Pt (Fm-3m), Ni substituting for Pt, 12.5% Ni by r²SCAN → lattice parameter a 3.904 Å, avg. dopant–NN distance (12 neighbors) 2.761 Å, lattice volume change on a per-atom basis -2.984 %
Ga4TeSe2S (P3m1) by revPBE+D3 (remark: doubtful: it includes the strain energy of another functional's geometry) → formation energy per atom -0.6 eV per atom
TiTa3Al2C2 (P3m1), neutral Al on the Ta site (site 1 of 3), relative to the pure elements, supercell of 32 atoms by GGA-PBEsol (remark: doubtful) → defect formation energy 1.9 eV
TaNiB2 (Pnma), (001) surface, 12.2 Å film by GGA-PBEsol → work function φ 4.9 eV
ordered AgCoAl0.5Ga0.5O3 (Pmm2) by r²SCAN (remark: not the ground state) → total magnetic moment per atom 0.5 μ_B/atom
(11-20) ordered Mg0.5Zn0.5O surface (R3m), 6.5 Å thin film by PBE0@PBE → calculated band gap 4.6 eV [observed: Mg0.5Zn0.5O (alloy): band gap 4.5 eV (film, metastable solid solution)]
Bi2Se3, sheet by optB88-vdW → VBM depth below vacuum 6.2 eV
(100) Li2MgZrO4 surface (I-4m2), 8.4 Å thin film by GGA-PBEsol → calculated band gap 3.8 eV
(11-20) ordered Zr0.5Ti0.5N surface (P-6m2), 4.6 Å thin film by GGA-PBE → work function φ 3.4 eV
(110) Mg2ZnPd surface (Fm-3m), 6.9 Å thin film by MACE-MPA-0 (machine-learned potential) → surface energy σ 0.9 J/m²
ordered ZnSe0.5Te0.5 (P3m1) by WC → c44 19.03 GPa
Cs2FI (P4/mbm), (100) surface, 4.4 Å film by PET-MAD-S 1.6 (machine-learned potential) → surface energy σ 0.2 J/m²